DFT results

Formula  Symmetry  System  Functional  Remark  Result  measured
(11-20)-oriented MoTa2 surface  P-3m1  9.1-Å-thick slab  DFT-PBEsol  -  density of states within about 0.2 eV of the Fermi level 0.962 states/eV per atom  -
Cd2PbGeP4  I-4  -  MS-PBEl  -  mean electron mass 0.04 electron masses  -
W4TiSi10  I4/mmm  -  MS-B86bl  -  density of states within about 0.4 eV of the Fermi level 0.193 states/eV per atom  -
Ge2Si5C  Cm  substitutional B on the Si site (site 4 of 5), on 1 of 30 sublattice sites  BEEF-vdW  doubtful: it includes the strain energy of another functional's geometry  substitution energy 1.62 eV  -
C15 Cr2Nb  Fd-3m  -  PBEsol+DMFT  -  largest lasting moment of a d shell in the paramagnet 0.244 μB; largest instantaneous moment of a d shell 2.009 μB  -
AlCsTe3  P21/c  -  AM05  -  theoretical widest gap near the Fermi level 1.252 eV; theoretical gap between filled and empty levels 1.252 eV  -
Al5NiCo2  R-3m  -  MACE-MPA-0 (machine-learned potential)  -  energy of formation 0.00 eV per atom  -
AlIn5P3As3  P1  substitutional Sb on the P site (site 3 of 3), on 1 of 6 sublattice sites  hybrid DFT (HSE06)  -  theoretical widest gap near the Fermi level 0.951 eV; theoretical gap between filled and empty levels 0.951 eV  -
Nb2Mo4IrAl  Pm  neutral Nb vacancy (site 1 of 2), 32-atom cell  DFT (r2SCAN)  -  density of states within about 0.4 eV of the Fermi level 0.878 states/eV per atom  -
IrB  P-6m2  -  SOGGA  -  volume 10.6 Å³ per atom  -
CrGaS3  Cmc21  -  rev-vdW-DF2  -  net moment 0.60 μB per atom  -
Ga4AlMn3Co8  Pm-3m  -  SevenNet-0 (machine-learned potential)  -  energy of formation -0.29 eV per atom  -
beta-Si3N4  P63/m  Cr substituting for Si, 1 in 12  DFT-PBEsol  -  theoretical widest gap near the Fermi level 0.780 eV; theoretical gap between filled and empty levels 0.635 eV  undoped Si3N4 (amorphous): band gap 5.0 eV (stoichiometric)
AlPt2Cr  P4/mmm  neutral Cr-on-Pt antisite, 32-atom host supercell, chemical potentials taken from the elemental phases  DFT (r2SCAN)  doubtful: the run may have ended in a false, metastable or unconverged electronic or spin state  defect formation energy 1.85 eV  -
ordered SnS0.5Se1.5  Cm  2D slab, number of layers: 1  PBEsol+D3  doubtful  ionization potential 6.11 eV  -
Lu2S2Te  Immm  substitutional P on the S site, on 1 of 10 sublattice sites  hybrid DFT (HSE06)  -  theoretical widest gap near the Fermi level 1.591 eV; theoretical gap between filled and empty levels 0.421 eV; net spin moment of the cell 1 μB; largest spin moment on one atom 0.453 μB  -
In2AgAu6Sb  Cm  neutral vacancy on the In sublattice (10-fold site), 30-atom host supercell, chemical potentials taken from the elemental phases  PET-OMat-S (machine-learned potential)  -  defect formation energy 1.05 eV  -
(100)-oriented In4TlI5 surface  Immm  4.8-Å-thick slab  WC  -  electron affinity 2.47 eV  -
NbSn3TiS10  P3m1  -  r²SCAN+D3(BJ)  -  lattice constant a 3.559 Å; lattice constant c 29.44 Å  -
SrAg2AuGa4  I4/mmm  -  DFT-PBEsol  -  density 7.929 g/cm³; mean distance to the nearest neighbour 2.717 Å; lattice constant a 6.160 Å; lattice constant c 17.20 Å; mean distance from Ag to its 5 nearest neighbours 2.640 Å; mean distance from Au to its 5 nearest neighbours 2.641 Å  -
CoLaAs2  P4/nmm  neutral vacancy on the Co sublattice, 32 atoms/cell  DFT (r2SCAN)  doubtful  mean outward shift of the defect site's first shell of neighbours -0.074 Å; largest shift of a host atom 0.093 Å  -
Pd2Sn4Sb  R-3m  neutral Sb-on-Pd antisite, 28-atom cell, from the pure elements  LAK  doubtful: it includes the strain energy of another functional's geometry  defect formation energy 2.47 eV  -
(010)-oriented Ga2InBAs4 surface  Cm  9.8-Å-thick slab  mBEEF  -  electron affinity 4.32 eV  -
Pd3V  -  film, in (111) orientation,, approximately 11 Å thick, with Zn on the outermost Pd sites  optB88-vdW  -  density of states within about 0.2 eV of the Fermi level 1.170 states/eV per atom; spin polarisation near the Fermi level 63.83 %; largest spin moment on one atom 2.479 μB  -